Calculated properties

Task: estimate the r²SCAN result for YMg2AgAu4 (space group R-3m).
Answer: imaginary part of the interband dielectric function at 0.5 eV 98, imaginary part of the interband dielectric function at 0.75 eV 60, imaginary part of the interband dielectric function at 1 eV 33, imaginary part of the interband dielectric function at 1.25 eV 23, imaginary part of the interband dielectric function at 1.5 eV 24 and imaginary part of the interband dielectric function at 2 eV 12

Q: What does r2SCAN+rVV10 shifted to the HSE06 gap give for Na2Pb2USe6 (space group C2/m)?
A: The computed offset of the absorption onset above the band gap is 0.45 eV, the direct optical absorption onset E_onset at 10 μm⁻¹ is 2.27 eV, the direct absorption coefficient at 589 nm is 1.2 per μm and the ideal solar cell efficiency η (thickness L = 0.5 μm, direct absorption) is 17.6 %.

Task: estimate the r²SCAN result for Ba4AgAuO6 (space group Cmcm).
Answer: mean net atomic charge of Ag from Bader analysis 0.47 e, mean net atomic charge of Ba from Bader analysis 1.52 e, mean net atomic charge of Au from Bader analysis 0.90 e and mean net atomic charge of O from Bader analysis -1.24 e

Q: What does r²SCAN give for Sc3AsSe (space group P21/m)?
A: The average volume per atom is 21.8 Å³ per atom.